Simulation summary

r2SCAN+rVV10 predicts that an N atom (bonded to 3 C, and to Si of the surface) of intact adsorbed NMe3 on amorphous SiO2 with 4.1 F per nm² (coverage 0.69 per nm²) (remark: one small patch, and a learned potential made the glass; the surface is metastable, as it has a lower form) has a bond length N-C of 1.48 Å, a bond length N-Si (to the surface) of 2.16 Å and a height above the adsorbate-free surface's top heavy atom of 1.2 Å.
r2SCAN+rVV10 predicts that an N atom (bonded to 2 C and Ta, and to W of the surface; one of 3 alike) of intact adsorbed Ta(NMe2)5 on clean (110) surface of tungsten (θ = 0.88 nm⁻²) (remark: partly dissociated, with a bond stretched by over 18%; at best metastable, as a reacted form is lower) has a bond length N-C of 1.46 Å, a bond length N-Ta of 2.17 Å, a bond length N-W (to the surface) of 2.30 Å and a height above the adsorbate-free surface's top heavy atom of 2.4 Å.
r2SCAN+rVV10 predicts that an N atom (in C2H6N; bonded to 2 C, and to 2 Cu of the surface) of reacted Sn(NMe2)4 (split into C6H18N3Sn (on Cu) and C2H6N (on Cu)) on clean (100) surface of copper (θ = 0.99 nm⁻²) (remark: other products may be lower) has a bond length N-C of 1.46 Å, a shortest bond length N-Cu (to the surface) of 1.99 Å, a longest bond length N-Cu (to the surface) of 2.00 Å and a height above the adsorbate-free surface's top heavy atom of 1.7 Å.